Task: estimate the HSE result for Va_O in alpha-Mg2V2O7 (space group P2_1/c) (4e site (0.25, 0.14, 0.68)) (remark: further charges may be stable).
Answer: transition level above valence band (+1/0) 3.05 eV and transition level below conduction band (+1/0) 1.73 eV

Q: What does r2SCAN with HSE06 band edges give for Nb_W in Cu2WO4 (space group P-1) (2i site at (0.35, 0.64, 0.77)) (remark: further charges may be stable)?
A: The transition level above valence band (0/-1) is 0.59 eV and the transition level below conduction band (0/-1) is 1.75 eV.

Q: What does HSE give for Rb_i in Rb3Tl2I5 (space group C2/m) (remark: further charges may be stable)?
A: The transition level above valence band (+1/0) is 2.43 eV and the transition level below conduction band (+1/0) is 1.37 eV.

Q: What does HSE give for O vacancy in Ag2SiO3 (space group P212121) (site 4a at 0.1 0.94 0.96) (remark: further charges may be stable)?
A: The transition level above valence band (+2/0) is 1.09 eV and the transition level below conduction band (+2/0) is 0.93 eV.

Q: What does HSE give for F_Te in BiScTe3 (space group R3m) (site at 0 0 0.82, multiplicity 3, Wyckoff letter a)?
A: The transition level above valence band (+1/-1) is 0.89 eV and the transition level below conduction band (+1/-1) is 0.40 eV.

Q: What does HSE give for As on In's site in CuAu-I ordered InGaAs2 (space group P-4m2) (remark: further charges may be stable)?
A: The transition level above valence band (+2/+1) is 0.38 eV, the transition level below conduction band (+2/+1) is 0.33 eV, the transition level above valence band (+1/0) is 0.70 eV and the transition level below conduction band (+1/0) is 0.01 eV.

Q: What does DD-RSH-CAM give for Vac_P in c-BP?
A: The transition level above valence band (-1/-2) is 1.36 eV and the transition level below conduction band (-1/-2) is 0.59 eV.

Q: What does DD-RSH-CAM give for Ti on Al's site in wurtzite AlSb (space group P63mc)?
A: The transition level above valence band (0/-1) is 0.73 eV and the transition level below conduction band (0/-1) is 0.97 eV.

Task: estimate the HSE result for F_Se in Na2PtSe2 (space group Cmc2_1) (site at 0 0.05 0.26, multiplicity 4, Wyckoff letter a).
Answer: transition level above valence band (+1/0) 0.71 eV, transition level below conduction band (+1/0) 1.12 eV, transition level above valence band (0/-1) 0.92 eV and transition level below conduction band (0/-1) 0.91 eV

Task: estimate the r2SCAN with HSE06 band edges result for O_i in two-layer pseudowollastonite (CaSiO3) (space group C2/c).
Answer: transition level above valence band (+2/+1) 0.42 eV

Q: What does HSE give for Vac_Te in AgCuGa2Te2Se2 (space group C2)?
A: The transition level above valence band (-1/-2) is 0.98 eV and the transition level below conduction band (-1/-2) is 0.22 eV.

Q: What does HSE give for Cu_i in Cu2TiSe3 (space group C2/m)?
A: The transition level above valence band (+1/0) is 0.61 eV and the transition level below conduction band (+1/0) is 0.23 eV.

Q: What does HSE give for Bi_Pd in BiCuPdSe3 (space group P2_12_12_1)?
A: The transition level above valence band (+1/0) is 0.47 eV, the transition level below conduction band (+1/0) is 0.54 eV, the transition level above valence band (0/-1) is 0.51 eV and the transition level below conduction band (0/-1) is 0.49 eV.

Q: What does r2SCAN with HSE06 band edges give for Fe_Ga in ordered Ga0.25Al0.75N (space group Pmn2_1)?
A: The transition level above valence band (+2/+1) is 0.28 eV.

Q: What does DD-RSH-CAM give for F_Te in InTe (space group R-3m)?
A: The transition level above valence band (+1/-1) is 0.41 eV and the transition level below conduction band (+1/-1) is 0.76 eV.

Q: What does HSE give for Ni_i in La2O3 glass (arithmetic mean over sites) (remark: this method failed its lab check; a learned potential made the glass; the carrier often lies away from the defect)?
A: The transition level above valence band (+4/+3) is 1.09 eV, the transition level below conduction band (+4/+3) is 3.68 eV, the transition level above valence band (+4/+2) is 1.05 eV and the transition level below conduction band (+4/+2) is 3.72 eV.